Simulation summary

Compound  Symmetry  Case  Functional  Remark  Result
TiTa2NbC4(110) surface  P4/mmm, tetragonal  slab thickness = 11.0 Å  DFT-PBEsol  -  work function 3.73 eV
La3YSb4  Cmmm, orthorhombic  -  DFT-HSE06  doubtful: it includes the strain energy of another functional's geometry  formation energy -1.48 eV per atom
Pt3Au2  -  (0001) thin film, ~12 Å thick ({111} of the parent cubic lattice)  HSEsol  -  density of states within about 0.2 eV of the Fermi level 0.395 states/eV per atom
Ca2Al2O5  Fmmm  Pb substituting for Al (4-fold site), 1 in 8  AK13  -  net spin moment of the cell 1 μB; largest spin moment on one atom 0.219 μB